With r2SCAN+SOC, we obtain for Lu substituting for Y (18-fold site) in YPd3AuB (P6/mmm) (1 in 6) (remark: doubtful: it includes the strain energy of another functional's geometry) an energy of substitution of 0.18 eV.